Task: estimate the RPBE//rev-vdW-DF2 result for the step CH3OH* → CH3O* + H* on TMM-precovered Ru(0001) (2.9 TMM/nm²) (1.02 nm² cell, tmm: trimethylenemethane) (remark: it binds differently on the clean surface).
Answer: energy of the transition state less that on the clean surface, both relative to the gas 1.06 eV

Q: What does r²SCAN+rVV10//rev-vdW-DF2 give for the reaction MoO2(acac)2* → MoO2(CH3C(O)CHC(CH2)O)(acac)* + H* on Mo(321) precovered with 1.2 acac per nm² (1.67 nm² cell, acac: acetylacetonate) (remark: the same calculation in rev-vdW-DF2 missed its lab check on clean surfaces' barriers; the clean surface was searched harder than the layer; it binds differently on the clean surface)?
A: The energy of the transition state less that on the clean surface, both relative to the gas is 1.54 eV.

Q: What does r²SCAN+rVV10//rev-vdW-DF2 give for the reaction Ni(acac)2* → Ni(acac)* + acac* on Ni/Si-terminated NiSi(111) precovered with 7.8 Ni per nm² (1.54 nm² cell, acac: acetylacetonate) (remark: the same calculation in rev-vdW-DF2 missed its lab check on clean surfaces' barriers; the surface itself rearranges; DFT didn't follow the whole path; the clean surface's value is doubtful; it binds differently on the clean surface)?
A: The energy of the transition state less that on the clean surface, both relative to the gas is 0.96 eV.

Task: estimate the rev-vdW-DF2 result for N2H4* → 2 NH2* at an Ir(111) surface covered beforehand by 1.2 (EtCp) per square nanometre (slab cell with a surface area of 1.61 nm²) (remark: this method missed its lab check on clean surfaces' barriers; the clean surface's cell may differ in width).
Answer: energy of the transition state less that on the clean surface, both relative to the gas 0.44 eV